Calculated properties

[PBEsol+DMFT] barium copper oxide Ba₂CuO₃ (Immm, orthorhombic), +1.5% (001) biaxial strain: largest lasting magnetic moment of any d shell in the paramagnetic regime = 0.044 μ_B, largest instantaneous d-electron local moment = 0.680 μ_B, m*/m_band = 1.171
[PBEsol+DMFT] TiIrCuAl₆ intermetallic (P4mm, tetragonal): largest lasting magnetic moment of any d shell in the paramagnetic regime = 0.202 μ_B, largest instantaneous d-electron local moment = 1.697 μ_B, m*/m_band = 1.096
[PBEsol+DMFT] NiPt intermetallic (R-3m, rhombohedral), +1.5% (10-10) biaxial strain: largest lasting magnetic moment of any d shell in the paramagnetic regime = 0.553 μ_B, largest instantaneous d-electron local moment = 1.062 μ_B, m*/m_band = 2.435
[PBEsol+DMFT] Ca₂RuGa₃ intermetallic (R-3m, rhombohedral): largest lasting magnetic moment of any d shell in the paramagnetic regime = 0.157 μ_B, largest instantaneous d-electron local moment = 1.439 μ_B, m*/m_band = 1.103
[PBEsol+DMFT] C₅Mo₂Si₃ (R3m, rhombohedral): largest lasting magnetic moment of any d shell in the paramagnetic regime = 0.231 μ_B, largest instantaneous d-electron local moment = 1.742 μ_B, m*/m_band = 1.170
[PBEsol+DMFT] CaRh3SiGe (P-6m2): largest lasting magnetic moment of any d shell in the paramagnetic regime = 0.031 μ_B, largest instantaneous d-electron local moment = 1.116 μ_B, m*/m_band = 1.067
[PBEsol+DMFT] Co2N (Pnnm), +3.6% shear strain between [010] and [100]: largest lasting magnetic moment of any d shell in the paramagnetic regime = 0.390 μ_B, largest instantaneous d-electron local moment = 1.593 μ_B, m*/m_band = 1.669
[PBEsol+DMFT] RhPt2Ga2 (P-3m1): largest lasting magnetic moment of any d shell in the paramagnetic regime = 0.013 μ_B, largest instantaneous d-electron local moment = 1.145 μ_B, m*/m_band = 1.048
[PBEsol+DMFT] TaFePtPd intermetallic (I-4m2, tetragonal): largest lasting magnetic moment of any d shell in the paramagnetic regime = 1.920 μ_B, largest instantaneous d-electron local moment = 2.367 μ_B, m*/m_band = 3.622
[PBEsol+DMFT] CN₂NbTa₂ (Ama2, orthorhombic), same cell size and shape as Ta₂VCN₂: largest lasting magnetic moment of any d shell in the paramagnetic regime = 0.000 μ_B, largest instantaneous d-electron local moment = 1.597 μ_B, m*/m_band = 1.018
[PBEsol+DMFT] ZrNiCuAl intermetallic (F-43m, cubic): largest lasting magnetic moment of any d shell in the paramagnetic regime = 0.059 μ_B, largest instantaneous d-electron local moment = 1.013 μ_B, m*/m_band = 1.133
[PBEsol+DMFT] gamma′-tetrairon nitride (Pm-3m, cubic): largest lasting magnetic moment of any d shell in the paramagnetic regime = 2.741 μ_B, largest instantaneous d-electron local moment = 2.904 μ_B
[PBEsol+DMFT] TaVB4 (P6/mmm), on the lattice of ScVB4: largest lasting magnetic moment of any d shell in the paramagnetic regime = 0.356 μ_B, largest instantaneous d-electron local moment = 1.833 μ_B, m*/m_band = 1.245
[PBEsol+DMFT] CdI2-type vanadium diiodide, -1.5% strain applied along the [1-100] axis: largest lasting magnetic moment of any d shell in the paramagnetic regime = 3.022 μ_B, largest instantaneous d-electron local moment = 3.115 μ_B
[PBEsol+DMFT] CN₃Nb₂V₂ (Pm, monoclinic): largest lasting magnetic moment of any d shell in the paramagnetic regime = 0.427 μ_B, largest instantaneous d-electron local moment = 1.805 μ_B, m*/m_band = 1.391
[PBEsol+DMFT] TiIrRhPt intermetallic (Pmmm, orthorhombic): largest lasting magnetic moment of any d shell in the paramagnetic regime = 0.066 μ_B, largest instantaneous d-electron local moment = 1.564 μ_B, m*/m_band = 1.066